Computed values

r2SCAN meta-GGA run on amorphous 1:3:2 indium-gallium-zinc oxide, O atom (bonded to 2 Ga and 2 Zn; to 2 Ga and 1 Zn without the defect; 3.09 Å from the defect) at an O vacancy holding one H (charge -1; as H on metal; the missing O was bonded to 1 In and 2 Ga; nearest metals Ga at 1.5 Å, Ga at 1.7 Å, In at 2.7 Å, Zn at 3.1 Å and In at 3.5 Å) (remark: such values missed their lab check; a learned potential made the glass; metals trap two of the electrons, and in HSE06 such forms are almost never as stable as charge +1) finished: ¹⁷O C_Q = 3.18 MHz, EFG tensor asymmetry = 0.86
TASK on r²SCAN geometries run on tin-doped Si3Ge (P-4m2) containing 2.5×10²⁰ cm⁻³ of substitutional Sn_Ge (2.08% of that sublattice), ordered alloy, periodic array of neutral dopants, at the undoped r2SCAN lattice, no spin-orbit coupling (remark: not checked against measurements) finished: number of free carriers per dopant atom in the host bands = 0.00
binary-encounter-Bethe (BEB) theory on Hartree-Fock orbitals with an ωB97M-V threshold run on gaseous SiCl2(NHMe2), name: dichloro(dimethylamine)silicon (remark: not checked against measurements) finished: total electron-impact ionization cross section at 70 eV = 17.3 Å², total electron-impact ionization cross section at 100 eV = 16.6 Å², total electron-impact ionization cross section at 200 eV = 12.9 Å², total electron-impact ionization cross section at 500 eV = 7.40 Å², total electron-impact ionization cross section at 1000 eV = 4.45 Å²
ωB97M-V//ωB97X-D3(BJ) run on gas-phase dissociative electron attachment e⁻ + Mo(NtBu)2(NH2)2 → Mo(NtBu)(NH2)2⁻ + NtBu (remark: not checked against measurements) finished: 0 K thermochemical threshold energy = 3.93 eV